{"formula": "BaCa4Pd5", "sg": "P4/mmm", "case": "Pt substituting for Pd (13-fold site), 1 in 20", "xc": "r2SCAN meta-GGA", "a-axis length [Å]": 3.582, "lattice parameter c [Å]": 17.79, "average distance from the dopant site to its 13 nearest neighbors [Å]": 3.292, "atomic volume change ΔΩ/Ω_0 [%]": -0.129}
{"formula": "ZnO", "sg": "I4cm", "case": "Ga_Zn, on 1 of 16 sublattice sites", "xc": "r2SCAN meta-GGA", "a-axis length [Å]": 6.392, "lattice parameter c [Å]": 5.211, "average distance from the dopant site to its 4 nearest neighbors [Å]": 1.878, "atomic volume change ΔΩ/Ω_0 [%]": 0.549}
{"formula": "BaSr2Ti3O9", "sg": "P4/mmm", "case": "V_Sr^{0}, vs. pure elements, 30 atoms/cell", "xc": "r2SCAN meta-GGA", "remark": "doubtful: the cell's symmetry or starting geometry may have kept it from a lower structure", "formation energy E_f [eV]": 9.78}
{"formula": "Mg2AsSb3", "sg": "Cmc21", "xc": "TASK", "median energy of optical transitions [eV]": 3.062}
{"formula": "PbSn4S5", "sg": "I4", "case": "Sn_S^{0} (next to 1 Pb and 5 Sn), vs. pure elements, 30 atoms/cell", "xc": "TM", "remark": "doubtful: it includes the strain energy of another functional's geometry", "formation energy E_f [eV]": 1.59}
{"formula": "Ir2O2F3", "case": "(001) slab, thickness ≈ 11 Å, indices referred to the ordered cell, Br substituted for the outermost F", "xc": "HSE06 hybrid DFT", "highest spin magnetic moment among all atomic sites [Bohr magnetons]": 0.906}
{"formula": "ordered Hf0.2Zr0.4Ti0.4N", "sg": "I4mm", "case": "(1 1 0) surface, 8.9 Å thick film", "xc": "HSE06 hybrid DFT", "theoretical electronic band gap [eV]": 0.00}
{"formula": "La4Cu2O", "sg": "I4/mmm", "case": "(1 0 0) surface, 12.3 Å thick film", "xc": "DFT (PBEsol)", "theoretical electronic band gap [eV]": 0.00}